We ran r2SCAN+U+rVV10 on hexagonal V2Cs3Cl9 [P6_3/mmc] and found that its electron DOS effective mass is 4.2 m₀, its effective density of states for electrons at room temperature is 2.1e+20 cm^-3, its energy separation to the next conduction band of the same spin is 0.05 eV, its hole mass is 11 m₀, its hole density-of-states effective mass is 9.3 m₀ and its valence-band effective DOS at room temperature is 7.2e+20 cm^-3.
When trigonal TcRb2F6 [P-3m1] is calculated with DFT (r2SCAN), the electron DOS effective mass is 25 m₀, the effective density of states for electrons at room temperature is 3.2e+21 cm^-3, the energy separation to the next conduction band of the same spin is 0.00 eV, the hole mass is 32 m₀, the hole density-of-states effective mass is 27 m₀ and the valence-band effective DOS at room temperature is 3.5e+21 cm^-3.
When monoclinic NpMnLi2Cl8 [P2/m] is calculated with r2SCAN+U+rVV10, the electron DOS effective mass is 11 m₀, the effective density of states for electrons at room temperature is 9e+20 cm^-3, the energy separation to the next conduction band of the same spin is 0.03 eV, the hole mass is 6.6 m₀, the hole density-of-states effective mass is 7.6 m₀ and the valence-band effective DOS at room temperature is 5.3e+20 cm^-3.
When trigonal InHoSrCl6 [P-31c] is calculated with r2SCAN+rVV10, the electron DOS effective mass is 3.3 m₀, the effective density of states for electrons at room temperature is 1.5e+20 cm^-3, the energy separation to the next conduction band is 0.07 eV, the hole mass is 1.1 m₀, the hole density-of-states effective mass is 0.99 m₀ and the valence-band effective DOS at room temperature is 2.5e+19 cm^-3.
We ran r2SCAN+U on monoclinic CrSrBaO4 [P2_1/m] and found that its electron DOS effective mass is 1.9 m₀, its effective density of states for electrons at room temperature is 6.4e+19 cm^-3, its energy separation to the next conduction band of the same spin is 0.13 eV, its hole mass is 41 m₀, its hole density-of-states effective mass is 19 m₀ and its valence-band effective DOS at room temperature is 2.1e+21 cm^-3.
We ran r2SCAN+rVV10 on C5H7ClN2NiO4 [Pna21] and found that its electron DOS effective mass is 4.2 m₀, its effective density of states for electrons at room temperature is 2.2e+20 cm^-3, its energy separation to the next conduction band of the same spin is 0.00 eV, its opposite-spin CB edge relative to the overall CB minimum is 0.03 eV, its hole mass is 9.7 m₀ and its hole density-of-states effective mass is 5.5 m₀.
When monoclinic OsGd4Cl4 [C2/c] is calculated with r2SCAN+rVV10, the electron DOS effective mass is 6.8 m₀, the effective density of states for electrons at room temperature is 4.4e+20 cm^-3, the energy separation to the next conduction band of the same spin is 0.05 eV, the hole mass is 2.0 m₀, the hole density-of-states effective mass is 4.8 m₀ and the valence-band effective DOS at room temperature is 2.6e+20 cm^-3.
When monoclinic WCu2O5 [C2/m] is calculated with DFT (r2SCAN), the electron DOS effective mass is 7.4 m₀, the effective density of states for electrons at room temperature is 5.1e+20 cm^-3, the energy separation to the next conduction band of the same spin is 0.00 eV, the hole mass is 5.5 m₀, the hole density-of-states effective mass is 5.6 m₀ and the valence-band effective DOS at room temperature is 3.3e+20 cm^-3.
We ran DFT (r2SCAN) on trigonal FePbIO6 [P312] and found that its electron DOS effective mass is 3.2 m₀, its effective density of states for electrons at room temperature is 1.4e+20 cm^-3, its energy separation to the next conduction band of the same spin is 0.17 eV, its hole mass is 2.0 m₀, its hole density-of-states effective mass is 2.8 m₀ and its valence-band effective DOS at room temperature is 1.1e+20 cm^-3.
We ran r2SCAN+U on Ba2MnZrO6 [Fm-3m] and found that its electron DOS effective mass is 8.2 m₀, its effective density of states for electrons at room temperature is 5.9e+20 cm^-3, its energy separation to the next conduction band of the same spin is 0.00 eV, its hole mass is 2.1 m₀, its hole density-of-states effective mass is 6.9 m₀ and its valence-band effective DOS at room temperature is 4.6e+20 cm^-3.
When monoclinic Y2O2(SO4) (yttrium oxysulphate) [C2/c] is calculated with DFT (r2SCAN), the electron DOS effective mass is 1.3 m₀, the effective density of states for electrons at room temperature is 3.7e+19 cm^-3, the energy separation to the next conduction band is 0.54 eV, the hole mass is 2.6 m₀, the hole density-of-states effective mass is 13 m₀ and the valence-band effective DOS at room temperature is 1.1e+21 cm^-3.
We ran DFT (r2SCAN) on CsP4N7 [Pnma] and found that its electron DOS effective mass is 1.8 m₀, its effective density of states for electrons at room temperature is 6.2e+19 cm^-3, its energy separation to the next conduction band is 0.00 eV, its hole mass is 1.8 m₀, its hole density-of-states effective mass is 4.8 m₀ and its valence-band effective DOS at room temperature is 2.7e+20 cm^-3.
We ran r2SCAN+rVV10 on orthorhombic AgCsH2Cl4 [I222] and found that its electron DOS effective mass is 0.49 m₀, its effective density of states for electrons at room temperature is 8.5e+18 cm^-3, its energy separation to the next conduction band is 2.09 eV, its hole mass is 8.5 m₀, its hole density-of-states effective mass is 11 m₀ and its valence-band effective DOS at room temperature is 8.8e+20 cm^-3.
We ran r2SCAN+rVV10 on monoclinic C14H10ClN3S2 [P2_1] and found that its electron DOS effective mass is 7.4 m₀, its effective density of states for electrons at room temperature is 5.1e+20 cm^-3, its energy separation to the next conduction band is 0.00 eV, its hole mass is 10 m₀, its hole density-of-states effective mass is 11 m₀ and its valence-band effective DOS at room temperature is 9.8e+20 cm^-3.
When Cs2Ca2NpO6 [C2/m] is calculated with DFT (r2SCAN), the electron DOS effective mass is 6.1 m₀, the effective density of states for electrons at room temperature is 3.8e+20 cm^-3, the energy separation to the next conduction band of the same spin is 0.00 eV, the opposite-spin CB edge relative to the overall CB minimum is 0.12 eV, the hole density-of-states effective mass is 28 m₀ and the valence-band effective DOS at room temperature is 3.7e+21 cm^-3.
When monoclinic ErHo2Rb3O6 [C2/m] is calculated with DFT (r2SCAN), the electron DOS effective mass is 1.3 m₀, the effective density of states for electrons at room temperature is 3.7e+19 cm^-3, the energy separation to the next conduction band is 0.93 eV, the hole mass is 2.2 m₀, the hole density-of-states effective mass is 6.6 m₀ and the valence-band effective DOS at room temperature is 4.3e+20 cm^-3.